DFT results

tetragonal zinc diphosphide by rev-vdW-DF2 -> energy above this structure for a polymorph in space group P21/c 0.000 eV/atom, energy above this structure for a polymorph in space group P43212 0.000 eV/atom